Crystal	Case	Theory	Remark	Core-level Cl 2p3/2 binding energy (from the Fermi level, calibrated to one measured line) [eV]
bare, unpassivated (100) TiN	Cl atom (in ClH2Si; bonded to Si, and to Ti of the surface) of reacted SiH2Cl2 (split into ClH2Si (on Ti) and Cl (on Ti)), adsorption density 0.86 nm⁻²	PBEsol ΔSCF on r2SCAN+rVV10 geometries	its lab check passed, but had no case like this; other products may be lower	199.49